DFT results

- bare Ru(0001), S atom (bonded to 3 O and C) of intact adsorbed MeSO3H, coverage 0.99 per nm²: PBEsol ΔSCF on r2SCAN+rVV10 geometries (remark: not checked against measurements; at best metastable, as a reacted form is lower) core-level S 2p3/2 binding-energy shift (relative to S bonded to 3 O and C in gaseous MeSO3H, after adding the adsorbate-free surface's work function) -0.60 eV
- bare (-111) surface of monoclinic HfO2, S atom (in C2H5S; bonded to C, and to Hf of the surface; accepting an H bond from O) of reacted EtSH (split into C2H5S (on Hf) and H (on O)), adsorbed at an areal density of 0.76/nm²: PBEsol ΔSCF on r2SCAN+rVV10 geometries (remark: not checked against measurements; other products may be lower) S 2p3/2 core-electron binding energy shift (ΔCEBE) relative to S bonded to H and C in the free ethanethiol molecule -2.59 eV
- clean RuAl(110) surface, S atom (in C4H9S; bonded to C, and to 2 Ru of the surface) of reacted BuSH (split into C4H9S (on Ru) and H (on Ru)), adsorbed at an areal density of 1.00/nm²: PBEsol ΔSCF on r2SCAN+rVV10 geometries (remark: not checked against measurements; other products may be lower) core-level S 2p3/2 binding-energy shift (relative to S bonded to H and C in gaseous BuSH, after adding the adsorbate-free surface's work function) -1.89 eV
- bare CoSi2(111), ending in a Si-Co-Si trilayer, S atom (in FS; bonded to F, and to Si and Co of the surface) of reacted SF4 (split into FS (on Co and Si) and 3 × F (on Si)), coverage 0.91 per nm²: r2SCAN ΔSCF on r2SCAN+rVV10 geometries (remark: not checked against measurements; other products may be lower) sulfur 2p3/2 core-electron binding energy shift (ΔCEBE) from S bonded to 4 F in gaseous SF4, after addition of the work function of the surface without adsorbate -8.97 eV, initial-state S 2p3/2 binding energy shift (vs. S bound to 4 F in gaseous SF4, work function of the adsorbate-free surface added) -4.32 eV, screening contribution ΔE_scr to the S 2p3/2 XPS shift from S with 4 F nearest neighbours in SF4 vapour, after adding the surface's pre-adsorption work function -4.65 eV